Computed values

We ran MACE-MPA-0 (machine-learned potential) on Ca3Mn2O7 (#63) (-3.6% (001) biaxial strain, out-of-plane dimension fixed) and found that its strain energy is 33.72 meV/atom and its mean biaxial stress (tension positive) is -14.32 GPa.
We ran GFN1-xTB (tight binding) on wurtzite SiGe (P63mc) (+2.4% biaxial strain in the (10-10) plane, other dimensions held) and found that its strain energy is 13.80 meV/atom and its mean biaxial stress (tension positive) is 3.684 GPa.
We ran Tersoff (force field) on GeSi7 (#160) ((0001) in-plane biaxial strain of +2%) and found that its strain energy is 10.35 meV/atom and its mean biaxial stress (tension positive) is 3.978 GPa.
When cubic BaZrO3 (Pm-3m) (-0.75% biaxial strain in the (001) plane) is calculated with CHGNet 0.3.0 (machine-learned potential), the strain energy is 1.800 meV/atom and the mean biaxial stress (tension positive) is -2.434 GPa.
When Heusler TiFe2Sn (#225) ((001) in-plane biaxial strain of -2.4%) is calculated with r2SCAN meta-GGA, the strain energy is 21.41 meV/atom and the mean biaxial stress (tension positive) is -10.62 GPa.
We ran GFN1-xTB (tight binding) on In2GaAlN4 (#6) (+3% (010) biaxial strain, out-of-plane dimension fixed) and found that its strain energy is 15.66 meV/atom and its mean biaxial stress (tension positive) is 5.331 GPa.
When ScGa3O6 (#8) ((001) in-plane biaxial strain of +0.8%) is calculated with GFN1-xTB (tight binding), the strain energy is 0.980 meV/atom and the mean biaxial stress (tension positive) is 1.906 GPa.
We ran PET-OMAD-S (machine-learned potential) on Hf4ZrN5 (#166) (+3% (010) biaxial strain, out-of-plane dimension fixed) and found that its strain energy is 36.02 meV/atom and its mean biaxial stress (tension positive) is 15.59 GPa.
We ran PBE+D3(BJ) on InGaS2 (P-6m2) (-1.2% uniaxial strain along [0001]) and found that its strain energy is 0.503 meV/atom and its tension-positive uniaxial stress is -0.471 GPa.
We ran MACE-MPA-0 (machine-learned potential) on Fe2CoPd3Ni2 (#47) (+3% (100) biaxial strain, out-of-plane dimension fixed) and found that its strain energy is 26.06 meV/atom and its mean biaxial stress (tension positive) is 9.884 GPa.
When In2Ga2SeTe3 (#42) ((100) in-plane biaxial strain of +3%) is calculated with MACE-MPA-0 (machine-learned potential), the strain energy is 4.796 meV/atom and the mean biaxial stress (tension positive) is 0.754 GPa.
When Sn2ZrTiO6 (#25) (under uniaxial strain of +1% in the [001] direction) is calculated with MACE-MPA-0 (machine-learned potential), the strain energy is 0.122 meV/atom and the tension-positive uniaxial stress is 0.272 GPa.